Simulation summary

formula  symmetry  functional  density [g/cm³]  energy above the lowest-energy combination of other phases [meV atom⁻¹]  cohesive energy (E_coh) [eV atom⁻¹]  density of states at the Fermi level [per eV per atom]
SrTaO₇S  R3̄m  DFT (r2SCAN)  5.29  288  5.51  0.38